| crystal | space group | method | computed bandgap with any SOC correction, minus the depth of the electron polaron level [eV] |
|---|---|---|---|
| Mg2Te3O8 | C2/c | derived from HSE06, and from the study of self-trapping (r²SCAN, with the carrier's self-interaction removed), with any spin-orbit correction | 1.71 |
| monoclinic HfO2 | P21/c | derived from HSE06, and from the study of self-trapping (r²SCAN, with the carrier's self-interaction removed), with any spin-orbit correction | 4.88 |
| SrZrGeO5 | C2/c | derived from HSE06, and from the study of self-trapping (r²SCAN, with the carrier's self-interaction removed), with any spin-orbit correction | 3.50 |
| BaV2O6 | C222 | derived from HSE06, and from the study of self-trapping (r²SCAN, with the carrier's self-interaction removed), with any spin-orbit correction | 2.74 |